Simulation summary

BaSrZrTiO6 [I-4] by B3LYP => calculated E_gap 4.4 eV
In2GaAlAs4 [P3m1] by GGA-PBEsol => ΔHf -0.3 eV atom⁻¹
Sn3GeO8 [I-42m], at 10 GPa by GGA-PBEsol => calculated E_gap 1.4 eV
SnGeSi2O8 [Pm], (001) in-plane biaxial strain of +2% by GW (G₀W₀@PBE) => calculated E_gap 4.2 eV
WMoN2 [P3m1], -1% biaxial strain in the (10-10) plane by GGA-PBE => mean atomic volume 12 Å^3/atom
ZrSi2 [Cmcm], +1% biaxial strain in the (001) plane by GGA-PBEsol => near-Fermi-level density of states (DOS, window half-width ≈ 0.2 eV) 0.239 states/eV per atom, strain-induced change in total energy 2.647 meV atom⁻¹, average in-plane stress (σxx + σyy)/2 (tensile > 0) 2.468 GPa
CdZn5S6 [P3m1], P = 1 GPa by PBE+D3(BJ) => electron effective mass m* 0.19 mₑ
Hf2S3Se [P3m1] by B3LYP => calculated E_gap 1.7 eV
Fe3Ni5 [Pm] by EAM (force field) => bulk modulus B0 150 GPa
TiSi3O8 [Cmmm] by GGA-PBE => calculated smallest direct gap 1.800 eV
RuCo5Ni [Cm], -2.4% uniaxial strain along [010] by PET-OMat-S (machine-learned potential) => strain-induced change in total energy 5.575 meV atom⁻¹, axial stress under uniaxial loading (tensile positive) -6.899 GPa
SnF2 (stannous fluoride) [P42/mnm] by PET-OMat-S (machine-learned potential) => ΔE (vs. P41212 phase) 77.18 meV atom⁻¹